Simulation summary

With r²SCAN, we obtain for a neutral Co vacancy in 2H-BaCoO3 in P63/mmc (30-atom cell) a mean outward NN displacement Δr around the defect of 0.159 Å and a maximum host-atom displacement of 0.230 Å.
Calculations on a neutral aluminum-on-copper antisite in CuSb<sub>2</sub>AlTe<sub>5</sub> in P3m1 (cell size N<sub>atoms</sub> = 36) with PBE+D3(BJ) yield a mean outward NN displacement Δr around the defect of 0.040 Å and a maximum host-atom displacement of 0.257 Å.
With PBE, we obtain for a neutral zinc vacancy in MnZnS<sub>2</sub> in Cm (cell size N<sub>atoms</sub> = 32) a mean outward NN displacement Δr around the defect of 0.036 Å and a maximum host-atom displacement of 0.121 Å.
Calculations on a neutral tellurium vacancy (next to 1 Bi and 2 Sb) in BiSb<sub>3</sub>Se<sub>3</sub>Te<sub>3</sub> in Pm (cell size N<sub>atoms</sub> = 40) with PBE+D3(BJ) yield a mean outward NN displacement Δr around the defect of -0.208 Å and a maximum host-atom displacement of 0.672 Å.
Calculations on a neutral antimony-on-iodine antisite in SbSI in Pnma (cell size N<sub>atoms</sub> = 24) with PBE+D3(BJ) yield a mean outward NN displacement Δr around the defect of -0.086 Å and a maximum host-atom displacement of 0.209 Å.
With PBE+D3(BJ), we obtain for a neutral sulfur-on-selenium antisite (site 4 of 4) in WSSe in P3m1 (cell size N<sub>atoms</sub> = 36) a mean outward NN displacement Δr around the defect of -0.030 Å and a maximum host-atom displacement of 0.031 Å.
Calculations on a neutral copper vacancy in CuAu-ordered CuInSe<sub>2</sub> (cell size N<sub>atoms</sub> = 32) with r²SCAN yield a mean outward NN displacement Δr around the defect of -0.060 Å and a maximum host-atom displacement of 0.063 Å.
Calculations on a neutral cobalt vacancy (next to 2 Fe, 5 Sb and 4 W) in WFeCo<sub>2</sub>Sb<sub>2</sub> in Pmma (cell size N<sub>atoms</sub> = 24) with PBEsol yield a mean outward NN displacement Δr around the defect of -0.015 Å and a maximum host-atom displacement of 0.222 Å.